{"compound": "sinoite (disilicon dinitride oxide)", "system": "N_O–V_O center, charge 0, spin 1/2, about Cs symmetry, nucleus: O with 2 Si at 1.63 Å, 5.17 Å from the atom with the most spin, mean of 2 alike", "method": "r2SCAN on HSE06 geometries", "quadrupole coupling eQVzz/h of ¹⁷O [MHz]": -5.23, "net spin on the atom (in its Voronoi cell) [electrons]": 0.003}
{"compound": "TiSi2 (Strukturbericht C54), (131) twin boundary, S on Ti site", "system": "0.73 nm² of boundary area per solute atom, cell axes in order of increasing length a, b, c", "method": "RPBE", "remark": "not checked against measurements", "Rice-Wang change in the work of separation per solute atom (negative if embrittling) (solute at its most stable site on either fracture surface) [eV]": -3.36}
{"compound": "isolated slab with 3 metal-atom layers built from bulk ferroelectric Pca21 Hf0.5Zr0.5O2 in the (111) orientation", "system": "P ∥ c, alternating Hf/Zr planes, unpassivated", "method": "r2SCAN+rVV10", "remark": "not checked against measurements", "energy of the crystal that it was cut from relative to the bulk monoclinic (P21/c) phase [meV per cation]": 38.7, "vacuum level at the polarization's positive face minus that at its negative face [eV]": -0.88}
{"compound": "aqueous oxidation of the Si-Sb bond of SiH2(OH)-SbH2 (a cluster model of antimony-doped silicon) by peracetic acid", "system": "stepwise oxidation mechanism, 3 additional explicit waters, etchant concentration 1 mol/L", "method": "r2SCAN-D4/SMD//B3LYP-D4", "remark": "this method missed its lab check; the change with temperature is unreliable; B3LYP-D4 and ωB97M-V disagree, so the saddle may be misplaced", "log10 of the Eyring rate per bond in s⁻¹ (80 °C, 1 mol/L of etchant)": 0.6}
{"compound": "B-substituted 4H-SiC (P63mc, dopant concentration 7.6×10²⁰ cm⁻³, 1.56% of C positions)", "system": "neutral dopant in a periodic supercell, quasi-cubic site with 4 Si neighbors, undoped r2SCAN lattice parameters, 3m site symmetry, without SOC", "method": "LAK on r2SCAN geometries", "remark": "not checked against measurements; another form is close in energy, and other methods may prefer it; its carriers are neither clearly free nor bound; the valence band edge is ill-defined", "computed mean energy of the majority-spin impurity band in the gap (above the valence band edge) [eV]": 0.08, "computed bottom of the majority-spin impurity band in the gap (above the valence band edge) [eV]": -0.03, "computed top of the majority-spin impurity band in the gap (above the valence band edge) [eV]": 0.21, "filling of the majority-spin impurity band in the gap [%]": 76, "share on B of the majority-spin impurity band in the gap [%]": 14, "share on B's neighbors of the majority-spin impurity band in the gap [%]": 14}
{"compound": "rutile tin dioxide", "system": "point defect Na_i, dopant-favourable growth limit, μ_Na − μ_Na(elemental) = -1.57 eV", "method": "r2SCAN with HSE06 band edges", "remark": "a lower state may be missing; not checked against measurements", "formation energy with Fermi level at valence band top (charge +1) [eV]": -0.68, "formation energy with Fermi level in mid gap [eV]": 0.75}
{"compound": "polar Pca2₁ phase of Hf0.5Zr0.5O2 with 6.25 cat.% Ti", "system": "σ = 0, Hf15Zr15Ti2O64 SQS (one configuration), homogeneous P reversal through Pbcm, O anions traversing the metal planes", "method": "HSE06 on r2SCAN+rVV10 geometries", "computed band gap (at the transition state) [eV]": 4.74}
{"compound": "gas-phase dissociative electron attachment e⁻ + Sn(CH2tBu)Cl3 → Sn(CH2tBu)Cl2⁻ + Cl", "method": "PBE0-D3(BJ)//ωB97X-D3(BJ)", "remark": "not checked against measurements", "thermochemical threshold energy at 0 K [eV]": 0.74}
{"compound": "YNi2", "space_group": "Fd-3m", "system": "r2SCAN lattice parameters and atomic positions", "method": "r2SCAN + Boltzmann transport with a constant mean free path", "remark": "this method missed its lab check; the mean Hall coefficient's sign depends on the scattering that is assumed; the bands' parts of the mean Hall coefficient nearly cancel, so unequal scattering could change even its sign", "ordinary weak-field Hall coefficient at 295 K (negative if electron-like) [×10⁻¹⁰ m³/C]": -1.54}
{"compound": "Nb(NMe2)5 adsorbed on hydroxylated α-Al2O3(0001), with 15.3 bridging OH per nm²", "system": "intact molecule, surface coverage 0.73 nm^-2", "method": "HSE06-D3//r2SCAN+rVV10", "remark": "not checked against measurements", "adsorption energy (negative if bound) [eV]": -1.02}
{"compound": "gaseous HfH(iPr)3", "system": "name: hydridotriisopropylhafnium", "method": "ωB97M-V//ωB97X-D3(BJ)", "remark": "not checked against measurements", "vertical ionization energy [eV]": 8.37, "adiabatic ionization energy (the cation is rearranged) [eV]": 7.34}
{"compound": "CaSi", "space_group": "Cmcm", "system": "Ca on Si's site paired with one Si vacancy", "method": "RPBE", "remark": "the same calculation in r2SCAN missed its lab check on diffusion in compounds; a lower path may exist; uses lower magnetic states in which it wasn't relaxed", "migration barrier (along a) [eV]": 2.49, "activation energy of diffusion, formation plus migration (along a, stoichiometric crystal at 300 °C) [eV]": 5.87, "migration barrier (along b) [eV]": 2.71, "activation energy of diffusion, formation plus migration (along b, stoichiometric crystal at 300 °C) [eV]": 6.09}